formula & system & method & remark & result \\
\hline
Ta in place of one Ti atom 1.3 Å below the Si-terminated C49-TiSi2(021) surface & axes a < c < b & rev-vdW-DF2 & this method missed its lab check on pure metals; the real surface would probably be partly covered by its own adatoms & energy to replace one titanium atom with tantalum using the elemental solids as reservoirs 0.52 eV; segregation energy E_seg with respect to the same type of site at a depth of 4.5 Å (negative if this site is favoured) -0.09 eV \\
Mo_Al in NiAl(100) (Al termination, depth 5.7 Å) & - & rev-vdW-DF2 & this method missed its lab check on pure metals; the clean slab may be magnetic & energy to replace one aluminum atom with molybdenum using the elemental solids as reservoirs 2.39 eV \\